[HSE06 ΔSCF on r²SCAN+rVV10 geometries] unpassivated silicon (100) in the p(2×2) tilted-dimer structure, C atom (bonded to O and Mo; C-O 1.14 Å, C-Mo 2.07 Å; one of 3 alike) of intact adsorbed Mo(CO)6, at a coverage of 0.85/nm² (remark: its lab check passed, but had no case like this; at best metastable, as a reacted form is lower; less sure, as electrons probably drifted into a level that the hole pulls down): EB(C 1s) (adsorbate-free surface E_vac = 0, calibrated to one experimental line) = 292.54 eV
[rev-vdW-DF2] elementary step AlH(CH3)2* + TiF4* → AlH(CH3)2F* + TiF3* on Al-terminated Al3Ti(110) (remark: this method missed its lab check): ΔE‡ from the separately adsorbed reactants = 0.87 eV
[r²SCAN-D4//PBE0-D3(BJ)] gas-phase reaction ZnCl(OMe) → Zn(OMe) + Cl: reaction enthalpy for bond cleavage at 298 K = 430.0 kJ mol⁻¹
[HSE06 on r²SCAN+rVV10 geometries] SnS-type phase of monolayer SnS, at +4% strain along the zigzag axis with the other axis held, in a form with no polar shift, on the polar form's lattice (remark: not checked against measurements): energy referenced to the polar state = 120.51 meV per 4-atom cell
[r²SCAN on rescaled RPBE geometries] Co [Fm-3m], interstitial O, ferromagnetic, under 1 bar of O2, if no compound forms (remark: the same calculation in RPBE missed its lab check on heats of solution; this functional tends to overestimate metals' moments; beyond the dilute limit, so only a formal value): log₁₀ solubility of O (O/host atomic ratio) at 100 °C = -0.8
[rev-vdW-DF2//r²SCAN+rVV10] O/monolayer MoS2 (freestanding), surface coverage 0.72 /nm² (remark: not checked against measurements): electronic adsorption energy ΔE_ads, exothermic negative = -3.64 eV, ΔE_ads relative to ½ O2(g) = -0.56 eV
[r²SCAN+rVV10 on rescaled r²SCAN geometries] Ti2AlC [P63/mmc], bound O–vacancy pair, with the vacancy on the Ti site,, O–Ti coordination number 3, V_Ti rearranged to V_Al + Al_Ti, vacancy E_f included, reference states: O2(g) and elemental Ti (remark: not checked against measurements): energy of solution ΔE_sol (ZPE not included) = -0.18 eV, E_sol incl. r2SCAN ZPE = -0.16 eV
[LDA] wurtzite-type AlN with calcium substituted on 16.7% and titanium on 16.7% of the cation sites, (0001)-oriented film at +1% biaxial strain, single Al32Ca8Ti8N48 special quasirandom structure (remark: not checked against measurements): ε11^S (static, ⊥ c) = 10.80, c-axis static dielectric constant, strain-clamped = 13.44
[r²SCAN+rVV10] polar Pca2₁ ZrO2 with cation-site fractions of 6.25% La and 6.25% Ta, fully relaxed at zero stress, one Zr28La2Ta2O64 special quasirandom structure, uniform switching path that exchanges the polar and spacer layers: transition-state cell volume normalized per cation site = 34.61 Å³, computed bandgap energy (at the transition state) = 4.2 eV
[scalar-relativistic CCSD(T)] an isolated pair of neutral P and Cl atoms, lowest electronic state found, classical scattering by the repulsive part of the potential, by centre-of-mass energy (remark: not checked against measurements): momentum-transfer cross section at 100 eV = 3.24 Å², momentum-transfer cross section at 300 eV = 1.77 Å², momentum-transfer cross section at 1000 eV = 0.772 Å², momentum-transfer cross section at 3000 eV = 0.326 Å²
[PBEsol + Boltzmann transport with a constant mean free path] Ni3Sn4 [C2/m], structure optimized with r2SCAN, axes chosen so that a > c > b (remark: the same calculation in r2SCAN missed its lab check; so anisotropic that a polycrystal's value can lie far from the mean): ordinary Hall coefficient R0 in the weak-field limit at 295 K, averaged over directions (negative for electron-like carriers) = 3.25 ×10⁻¹⁰ m³/C
[r²SCAN+rVV10] free-standing (111) slab of polar orthorhombic (Pca21) Hf0.5Zr0.5O2 with 3 cation layers, P ∥ c, alternating Hf/Zr planes, 4 H2O(ads) per face and 1 H⁺ moved (P+ face → P− face) per 45 Å² (remark: the same calculation in HSE06 missed its lab check; some molecules are loosely bound and turn easily; sensitive to the arrangement of H; the k-mesh can miss a band edge): E_vac − E_VBM(bulk) at the positive polar surface = 6.23 eV, depth of the bulk valence band maximum below the vacuum level of the negative polar face = 5.38 eV
[PBE0-D3(BJ)/SMD//B3LYP-D4] the aqueous reaction HF + Ge(OH)3(OGeH3) → GeH3(OH) + GeF(OH)3, undissociated molecules at 1 mol/L in pure water, no explicit solvent (remark: checked against only a few measurements; the continuum hydrates HF too weakly): ΔG of reaction (25 °C) = -22.5 kJ mol⁻¹
[rev-vdW-DF2] elementary step CH3CH2I* + * → CH3CHI* + H* on Mo(110) (remark: this method missed its lab check; the path may rise further; only an estimate, as no saddle converged; a reactant or product has no intact minimum; further bonds break past the saddle): energy barrier for the surface reaction from the adsorbed initial state = 0.35 eV, ETS − E(gas-phase reactant) = -1.06 eV
[rev-vdW-DF2] Al(C2H5)Br2 on Al-terminated Al3Ta(110): minimum adsorbate–surface Al–Ta distance = 2.80 Å, shortest Al(adsorbate)–Al(surface) bond length = 3.00 Å, minimum adsorbate–surface Br–Al distance = 2.52 Å, length of the longest Al-Br bond within the adsorbed species = 2.58 Å, internal Al-C bond length of the adsorbate = 1.99 Å, length of the C–C bond in the adsorbed state = 1.53 Å
[rev-vdW-DF2] TiCp(NH)Cl adsorbed on N/Ti-terminated TiN(100): internal Ti-Cl bond length of the adsorbate = 2.39 Å, internal Ti-N bond length of the adsorbate = 1.84 Å
[ωB97M-V/SMD//B3LYP-D4 with no outer waters] aqueous half-reaction [MoOCl2(OH)2(H2O)]⁻ + H⁺ + e⁻ ⇌ [MoCl2(OH)3(H2O)]⁻ (remark: this method missed its lab check; the method's mean absolute error on like measurements is 0.49 V): E° vs SHE = -0.04 V
[r²SCAN+rVV10] InP (110) surface, bare before adsorption, with 20.4 × 10¹⁴ F atoms/cm² adsorbed, A = 1.47 nm² per surface cell (remark: a rebuilt layer, which a real surface needn't reach): q_F from Bader charge analysis, averaged over added F with 1 P in the first coordination shell = -0.81 e, mean F-P bond distance for added F coordinated to 1 P = 1.561 Å
[PBEsol (partly with r²SCAN force constants) + T-matrix and Boltzmann transport] 3C-silicon carbide, hydrogen-on-carbon substitution, 1×10²⁰ cm⁻³ neutral defects, each with 1 unpaired electron and hydrogen relaxed off-center (remark: the same calculation in r2SCAN missed its lab check; leaves out scattering by the defect's spin or reorientation; may not be converged in the phonon mesh; from a small supercell, whose images affect the defect strongly): κ_lat at 300 K with the defects modeled as pure mass disorder = 456 W/m·K, lattice thermal conductivity κL at 300 K including only the force-constant perturbation of the defect = 167 W/m·K
[ωB97M-V//ωB97X-D3(BJ)] gaseous AuCl(C2H4), name: chloro(ethylene)gold (remark: not checked against measurements): vertical ionization energy = 9.70 eV, IE_ad = 9.65 eV, EA_vert = 0.08 eV, EA_adiab = 0.77 eV, VDE of the anion = 2.15 eV
[DD-PBE0 on r²SCAN geometries] single Sb impurity in carbon-doped silicon oxide (SiCOH) with 25% CH2 bridging, +1 charge state, Fermi level at the middle of the gap, averaged over supercells using the most stable site in each (remark: not checked against measurements; the glass is a bond-switching model): solution energy relative to a free antimony atom = 0.35 eV
[DD-RSH-CAM] alpha-germanium selenide [Pnma], boron-on-germanium substitution (remark: this method missed its lab check): highest thermodynamically stable charge state = 1 e, lowest stable charge state = -1 e
[LDA on r²SCAN+rVV10 geometries] unsupported 6-cation-layer HfO2 (101) slab cleaved from the tetragonal P42/nmc phase, both faces clean, 1 O vacancy and 2 substitutional Nd (Hf site, mid-film) per 45 Å² cell, (hkl) in the 3.6 × 3.6 × 5.2 Å setting (remark: not checked against measurements; includes the doped film's leaving its phase): solution energy (taking up hexagonal Nd2O3 and giving off monoclinic HfO2) = -0.566 eV per Nd, absolute difference in vacuum-level step between the doped and undoped films = 0.41 eV
[r²SCAN] thallium interstitial in methylated silica glass (SiCOH) with two methyls per three silicon atoms, charge state +2, averaged over the lowest-energy site in each cell (remark: the glass is a bond-switching model; charge or spin leaves the guest in some cells): Tl Bader charge = 0.86 e, total magnetisation = 1 Bohr magnetons
[r²SCAN] P-substituted Ge (Fd-3m, dopant site fraction 3.12%, dopant density 1.4×10²¹ cm⁻³), neutral dopants in a periodic supercell, undoped r2SCAN lattice parameters, without SOC, CBM taken at L (remark: the same calculation in HSE06 missed its lab check; the band edge that is followed isn't the host's outermost in this method): computed Eg(charged) − Eg(neutral) for the undoped host with as many extra electrons in jellium = -0.012 eV
[ωB97M-V//ωB97X-D3(BJ)] gaseous Ru(O)H⁻, triplet, anion of: hydridooxoruthenium (remark: a ground state's spin is unsure): electronic energy of the quintet relative to the triplet = 0.13 eV
[HSE06 ΔSCF on r²SCAN+rVV10 geometries] amorphous Si3N4 with NH2 and NH surface densities of 4.3 and 4.3 nm⁻², respectively, C atom (bonded to H, O and C, and to N of the surface) of intact adsorbed MeCHO, at a coverage of 0.86/nm² (remark: not checked against measurements; one small patch, and a learned potential made the glass; the surface is metastable, as it has a lower form; at best metastable, as a reacted form is lower): core-level C 1s binding-energy shift (relative to C bonded to H, O and C in gaseous MeCHO) = -2.99 eV
[transition-state theory on optB88-vdW//r²SCAN+rVV10] amorphous Ta2O5 with 4.7 OH/nm², reaction O-H* + HfCl4 → O-HfCl3* + HCl at a full inhibitor layer of acetylacetone (enol) (bound by Hacac + OH* → C5H7O2* + H2O; 3.1 per nm²), less one molecule per cell,, supercell area 1.27 nm², p_gas = 10 Pa (remark: not checked against measurements; from a constrained structure, not a true saddle; one patch of a glass that a learned potential made; the slab has a lower form; with estimated vibrations): Arrhenius activation energy referenced to the adsorbed state at 250 °C = 0.72 eV, log10 of the forward rate constant from the adsorbed state (s⁻¹) at 250 °C = 6.1, log10 kr (reverse reaction, kr in s⁻¹) at 250 °C = 12.0, log10 of the fraction of impinging molecules that react at 250 °C = 0.0
[PBEsol (partly with r²SCAN force constants) + T-matrix and Boltzmann transport] monoclinic zirconia, carbon-on-zirconium substitution, uncharged, C shifted off its lattice site, akin to an interstitial next to a vacancy, 1E20 defects per cm³ (remark: the same calculation in r2SCAN missed its lab check; the host's anharmonic force constants fit less well than usual): average defect scattering rate of 1.5 THz phonons from the force-constant difference alone = 10 ns⁻¹, average defect scattering rate of 2 THz phonons from the force-constant difference alone = 40 ns⁻¹, average defect scattering rate of 3 THz phonons from the force-constant difference alone = 170 ns⁻¹, average defect scattering rate of 4 THz phonons from the force-constant difference alone = 180 ns⁻¹, average defect scattering rate of 6 THz phonons from the force-constant difference alone = 200 ns⁻¹, average defect scattering rate of 8 THz phonons from the force-constant difference alone = 220 ns⁻¹
[RPBE//rev-vdW-DF2] reaction Ti(N(CH3)2)2Cl2* + H* → Ti(N(CH3)2)Cl2* + HN(CH3)2* on Al-terminated γ-TiAl(110): ΔE‡ from the separately adsorbed reactants = 1.45 eV
[transition-state theory on rev-vdW-DF2//r²SCAN+rVV10] clean Ru(0001), reaction [C6H6N]* + AlMe3 → Me* + [C6H6N]AlMe2* (AlMe3 = trimethylaluminium) at a full inhibitor layer of aniline (bound by aniline → C6H6N* + ½ H2; 1.9 per nm²), supercell area 1.57 nm², p_gas = 10 Pa (remark: not checked against measurements; a higher saddle may lie on the way; from a constrained structure, not a true saddle; with estimated vibrations): log10 of the forward rate constant from the adsorbed state (s⁻¹) at 250 °C = 9.6
[PBEsol ΔSCF on r²SCAN geometries] amorphous Al2O3 between TiN(001) electrodes with 5.2 more O per nm², O atom (bonded to 3 Al at 1.76 to 2.13 Å; 3.8 Å into the amorphous Al2O3 from the electrode's outer plane) in a stack (remark: atoms' shifts narrowly missed their lab check; one small model of the interface; the stack has a lower, rebuilt form; the shift's zero is unsure by a few tenths of an eV): ΔEB(O 1s) relative to the a-Al2O3 average taken 3–5.5 Å from the metal electrode = -0.20 eV, initial-state component of the O 1s BE shift (vs. mean BE 3–5.5 Å from the metal in a-Al2O3) = 0.01 eV, final-state contribution to the O 1s core-level shift relative to the mean line in amorphous Al2O3 3 to 5.5 Å from the metal = -0.21 eV